Calculated properties

oxygen vacancy in amorphous In–Ga–Zn–O (In:Ga:Zn = 1:4:1) (S5 (174-atom structural model)) was studied in HSE06 + transition-state theory with r²SCAN prefactors (remark: a learned potential made the glass; not checked against measurements), where its log10 of the diffusivity's Arrhenius prefactor in cm²/s (charge +2, 100 to 400 °C) equals -1.0.
Within HSE06 (relaxed in HSE06) + transition-state theory with r²SCAN prefactors, H interstitial in amorphous In-Ga-O (In:Ga = 1:5) (S1 (180-atom structural model)) (remark: a learned potential made the glass; the activation energy is too high, to judge by measurements) is found to have a log10 of the diffusivity's Arrhenius prefactor in cm²/s (charge +1, 100 to 400 °C) of -1.5.
H at an interstitial site in low-density amorphous InGaZnO4, ρ = 5.53 g cm⁻³ (S5 (168-atom structural model)) was studied in HISS + transition-state theory with r²SCAN prefactors (remark: a learned potential made the glass; the activation energy is too high, to judge by measurements), where its log10 of the diffusivity's Arrhenius prefactor in cm²/s (charge +1, 100 to 400 °C) equals -1.5.